Crystal, System, Theory, Shortest bond from adsorbate Br to surface Al [Å], Largest change in Br-Br bond length on adsorption [Å]
"adsorption structure of Br2 on bare, non-hydroxylated α-Al2O3(0001)", "non-dissociative adsorption, θ = 0.73 nm⁻²", r²SCAN+rVV10, 2.51, 0.076